Simulation summary

- 4H-SiC in P63mc, interstitial C next to interstitial H, 4H polytype, charge 0, spin 1/2, about Cs symmetry: HSE06 spin population summed over all C atoms 0.82 electrons, spin population summed over all H atoms 0.01 electrons, spin population summed over all Si atoms 0.17 electrons